First-principles data

- Heusler Co2MnSb (space group Fm-3m): DFT-PBEsol density of states within about 0.2 eV of the Fermi level 0.730 states/eV per atom, mean Fermi velocity 2.723 10⁵ m/s, spin polarisation near the Fermi level -40.41 %, largest spin moment on one atom 3.439 μB
- fluorite-type PtSn2 (space group Fm-3m, No. 225), +2% equibiaxial strain in (111): OFR2 density of states within about 0.2 eV of the Fermi level 0.357 states/eV per atom, mean Fermi velocity 8.501 10⁵ m/s, energy relative to the unstrained cell 8.272 meV/atom, mean in-plane stress, positive in tension 2.725 GPa
- Ca3Al4Cd2 (space group P-62m): DFT (r2SCAN) (remark: doubtful) density of states within about 0.2 eV of the Fermi level 0.398 states/eV per atom
- CaNiSi (space group P4/nmm, No. 129): DFT (LDA) density of states within about 0.2 eV of the Fermi level 0.643 states/eV per atom
- CaLaRh2 (space group Fm-3m): DFT-PBEsol density of states within about 0.2 eV of the Fermi level 0.500 states/eV per atom, mean Fermi velocity 5.467 10⁵ m/s, shear modulus (Hill average) 15.88 GPa, Young's modulus (Hill average) 45.00 GPa, elastic constant C11 107.7 GPa, elastic constant C12 81.20 GPa
- ordered Mg0.5Zn0.5La (space group P4/mmm, No. 123): DFT-PBEsol density of states within about 0.2 eV of the Fermi level 0.899 states/eV per atom, mean Fermi velocity 3.279 10⁵ m/s, shear modulus (Hill average) 21.69 GPa, Young's modulus (Hill average) 55.71 GPa, elastic constant C11 59.01 GPa, elastic constant C12 38.78 GPa
- In2AlAs3 (space group Cm): DFT (LDA) density of states within about 0.2 eV of the Fermi level 0.378 states/eV per atom
- ordered SrZnInAl1.5Ga0.5 (space group C2, No. 5), fixed Sr2Zn2In2Cd3Ga cell: r2SCAN+rVV10 density of states within about 0.2 eV of the Fermi level 0.306 states/eV per atom
- Sc2Ru3Sn (space group P-3m1, No. 164): DFT (r2SCAN) density of states within about 0.2 eV of the Fermi level 0.684 states/eV per atom
- HfCuSn (space group P63mc), -1% uniaxial strain along [1-100]: SCAN+rVV10 density of states within about 0.2 eV of the Fermi level 0.355 states/eV per atom
- TaMoGe2Si2 (space group Amm2): DFT-PBEsol density of states within about 0.2 eV of the Fermi level 0.282 states/eV per atom, shear modulus (Hill average) 151.0 GPa, Young's modulus (Hill average) 356.9 GPa, Drude plasma energy (mean over directions) 4.112 eV, resistivity times mean free path, ρλ (mean over directions) 17.15 10⁻¹⁶ Ω m², Poisson's ratio (Hill average) 0.182
- CaCuAl (space group P-62m, No. 189): hybrid DFT (HSE06) density of states within about 0.2 eV of the Fermi level 0.412 states/eV per atom
- BaRhGa3 (space group I4mm, No. 107): TM density of states within about 0.2 eV of the Fermi level 0.584 states/eV per atom
- CaNiCu (space group Imma, No. 74): DFT-PBEsol density of states within about 0.2 eV of the Fermi level 0.348 states/eV per atom, shear modulus (Hill average) 40.06 GPa, Young's modulus (Hill average) 104.7 GPa, Drude plasma energy (mean over directions) 3.538 eV, resistivity times mean free path, ρλ (mean over directions) 19.26 10⁻¹⁶ Ω m², Poisson's ratio (Hill average) 0.307
- VZn7 (space group Fm-3m): DFT (r2SCAN) density of states within about 0.2 eV of the Fermi level 0.304 states/eV per atom
- LaRhGe (space group P-6m2, No. 187): vdW-DF-cx density of states within about 0.2 eV of the Fermi level 0.968 states/eV per atom, mean Fermi velocity 3.414 10⁵ m/s